DFT results

formula  case  method  remark  log10 of the net turnover frequency in s⁻¹ at 150 °C, neglecting competing reactions  log10 of the net turnover frequency in s⁻¹ at 250 °C, neglecting competing reactions  log10 of the net turnover frequency in s⁻¹ at 350 °C, neglecting competing reactions
amorphous SiO$_2$ with 4.1×10¹⁴ OH/cm²  reaction O-H* + Ru(acac)3 → O-Ru(acac)2* + Hacac (Ru(acac)3 = tris(acetylacetonato)ruthenium) at a full inhibitor layer of acetic acid (bound by AcOH + OH* → C2H3O2* + H2O; 3.4 per nm²), 1.45 nm² cell, gas at 10 Pa  transition-state theory on rev-vdW-DF2//r2SCAN+rVV10  not checked against measurements; an unconfirmed saddle; crowded by its periodic images; one patch of a glass that a learned potential made; the slab has a lower form; with estimated vibrations  -22.3  -19.0  -16.7